We ran B3LYP-D4/C-PCM on the third transition state for In–As bond cleavage in In(OH)2(H2O)-AsH2 (InAs cluster model) by HF in water (6 further explicit waters, etchant at 1 mol/L, a path on which the metal first binds the new group; at this point: In-As breaks) and found that its In–As distance to the leaving group is 3.696 Å and its absolute value of the imaginary frequency is 92 cm^-1.